scalar-relativistic Hartree-Fock predicts that an isolated pair of neutral V and Ta atoms (lowest electronic state found, head-on collision, by centre-of-mass energy) (remark: not checked against measurements; lacks spin-orbit coupling, which matters here) has an internuclear separation at closest approach for E = 3 eV of 1.954 Å, an internuclear separation at closest approach for E = 10 eV of 1.578 Å, an internuclear separation at closest approach for E = 30 eV of 1.313 Å and an internuclear separation at closest approach for E = 100 eV of 1.054 Å.

ωB97M-V//ωB97X-D3(BJ) predicts that the gas-phase dissociation Te(OEt)2⁻ → Te(OEt) + OEt⁻ (remark: not checked against measurements) has a dissociation energy D_0 of 1.91 eV.